a-Ga-Zn-O (cation ratio Ga:Zn = 5:1), O atom (bonded to 3 Ga at 1.86 to 1.97 Å), melt-quench model no. 3, without defects by LAK on r2SCAN geometries (remark: such values missed their lab check; a learned potential made the glass) → oxygen-17 quadrupolar coupling C_Q 4.86 MHz
a-In-Ga-O (cation ratio In:Ga = 2:1), O atom (bonded to 1 In and 2 Ga at 1.92 to 2.06 Å), melt-quench model no. 5, without defects by LAK on r2SCAN geometries (remark: such values missed their lab check; a learned potential made the glass) → oxygen-17 quadrupolar coupling C_Q 5.86 MHz
amorphous In-Ga oxide (In:Ga = 1:5), O atom (neighbours Ga at 1.85 Å (which has 4 O), Ga at 1.91 Å (5 O), In at 2.10 Å (5 O); 3.71 Å from the defect) at an O vacancy holding one H (charge -1; as H on metal; the missing O was bonded to 1 In and 2 Ga; nearest metals Ga at 1.7 Å, In at 1.8 Å, Ga at 2.2 Å, Ga at 3.2 Å and Ga at 3.3 Å) by LAK on r2SCAN geometries (remark: such values missed their lab check; a learned potential made the glass; metals trap two of the electrons, and in HSE06 such forms are almost never as stable as charge +1; the sign means little, as η is near 1) → oxygen-17 quadrupolar coupling C_Q -3.31 MHz, asymmetry parameter of the nuclear quadrupole interaction 0.94
a-InGaZnO (In:Ga:Zn = 1:4:1), O atom (bonded to 3 Ga; 3.59 Å from the defect) at an O vacancy holding one H (charge +1; as H on metal; the missing O was bonded to 1 In, 1 Ga and 1 Zn; nearest metals Ga at 2.1 Å, Zn at 2.1 Å, In at 2.7 Å, Ga at 2.7 Å and Zn at 3.1 Å) by LAK on r2SCAN geometries (remark: such values missed their lab check; a learned potential made the glass) → oxygen-17 quadrupolar coupling C_Q 4.27 MHz
a-In-Zn-O (cation ratio In:Zn = 2:1), O atom (bonded to 4 In; 3.12 Å from the defect) at an O vacancy (charge 0; the missing O was bonded to 1 In and 2 Zn; nearest metals Zn at 1.7 Å, In at 1.8 Å, Zn at 2.4 Å, In at 3.5 Å and In at 3.5 Å) by LAK on r2SCAN geometries (remark: such values missed their lab check; a learned potential made the glass; includes a lasting rearrangement of the glass) → oxygen-17 quadrupolar coupling C_Q 2.31 MHz
a-InGaZnO (In:Ga:Zn = 3:1:1), O atom (bonded to 2 In and 1 Ga; 3.11 Å from the defect) at an O vacancy holding two H (charge 0; as two H on metals; the missing O was bonded to 4 In; nearest metals In at 2.1 Å, In at 2.2 Å, In at 2.4 Å, In at 2.6 Å and In at 3.8 Å) by r2SCAN meta-GGA (remark: such values missed their lab check; a learned potential made the glass; the structure isn't a minimum in HSE06) → oxygen-17 quadrupolar coupling C_Q 4.34 MHz, asymmetry parameter of the nuclear quadrupole interaction 0.83
a-In-Zn-O (cation ratio In:Zn = 1:1), O atom (bonded to 1 In and 3 Zn; 2.57 Å from the defect) at interstitial H (charge -1; as H on metal; nearest metals In at 1.8 Å, In at 1.9 Å, Zn at 2.9 Å, Zn at 3.0 Å and Zn at 3.2 Å) by r2SCAN meta-GGA (remark: such values missed their lab check; a learned potential made the glass; usually not the lowest form at this charge) → oxygen-17 quadrupolar coupling C_Q 2.86 MHz, asymmetry parameter of the nuclear quadrupole interaction 0.74
a-InGaZnO (In:Ga:Zn = 2:3:1), O atom (bonded to 2 In and 1 Ga; 2.78 Å from the defect) at an O vacancy (charge 0; the missing O was bonded to 2 In, 1 Ga and 1 Zn; nearest metals In at 1.9 Å, Ga at 2.2 Å, Zn at 2.4 Å, In at 2.8 Å and Ga at 3.5 Å) by r2SCAN meta-GGA (remark: such values missed their lab check; a learned potential made the glass) → oxygen-17 quadrupolar coupling C_Q 5.05 MHz, asymmetry parameter of the nuclear quadrupole interaction 0.75